Cd$_{2}$SnGeP$_{4}$ (space group #82) | ensemble Monte Carlo (on r2SCAN's valleys corrected by HSE06) | transient electron drift velocity averaged over the initial 50 nm at 100 kV/cm: 4.24 10⁷ cm/s | v$_{drift}$ (electrons, F = 100 kV/cm): 0.73 10⁷ cm/s
HgBeS$_{2}$ (mercury beryllium sulfide) (space group #122), bands: hse06, direction: fastest, kelvin: 300, field: 100, length: 50, alpha: 0.34 | ensemble Monte Carlo (on r2SCAN's valleys corrected by HSE06, with an input set by hand) (remark: with an input chosen by hand) | transient electron drift velocity averaged over the initial 50 nm at 100 kV/cm: 1.73 10⁷ cm/s | longitudinal electron mobility (∥ E, Monte Carlo): 240 cm²/Vs
Zn$_{3}$BeSe$_{4}$ (zinc beryllium selenide) (space group #215) | ensemble Monte Carlo (on r2SCAN's valleys corrected by HSE06) | transient electron drift velocity averaged over the initial 50 nm at 100 kV/cm: 2.83 10⁷ cm/s | v$_{drift}$ (electrons, F = 100 kV/cm): 1.06 10⁷ cm/s
Mg$_{2}$Zn$_{3}$SeS$_{4}$ (space group #119), bands: hse06, direction: fastest, kelvin: 300, field: 100, length: 50, screening: 0.0904 | ensemble Monte Carlo (on r2SCAN's valleys corrected by HSE06, with an input set by hand) (remark: with an input chosen by hand) | transient electron drift velocity averaged over the initial 50 nm at 100 kV/cm: 1.63 10⁷ cm/s | longitudinal electron mobility (∥ E, Monte Carlo): 330 cm²/Vs
InGeTe$_{3}$ (space group #162), bands: hse06, direction: fastest, kelvin: 300, field: 100, length: 50, height: 0.6 | ensemble Monte Carlo (on r2SCAN's valleys corrected by HSE06, with an input set by hand) (remark: with an input chosen by hand) | transient electron drift velocity averaged over the initial 50 nm at 100 kV/cm: 0.89 10⁷ cm/s | longitudinal electron mobility (∥ E, Monte Carlo): 170 cm²/Vs
MgZn$_{2}$S$_{3}$ (magnesium zinc sulfide) (space group #36) | ensemble Monte Carlo (on r2SCAN's valleys corrected by HSE06) | transient electron drift velocity averaged over the initial 50 nm at 100 kV/cm: 1.793 10⁷ cm/s | v$_{drift}$ (electrons, F = 100 kV/cm): 1.79 10⁷ cm/s
kesterite Ag$_{2}$ZnSiSe$_{4}$ | ensemble Monte Carlo (on r2SCAN's valleys corrected by HSE06) | transient electron drift velocity averaged over the initial 50 nm at 100 kV/cm: 3.25 10⁷ cm/s | v$_{drift}$ (electrons, F = 100 kV/cm): 0.80 10⁷ cm/s
SnSbO$_{2}$Cl (space group #107) | ensemble Monte Carlo (on r2SCAN's valleys corrected by HSE06) | transient electron drift velocity averaged over the initial 50 nm at 100 kV/cm: 0.81 10⁷ cm/s | v$_{drift}$ (electrons, F = 100 kV/cm): 0.84 10⁷ cm/s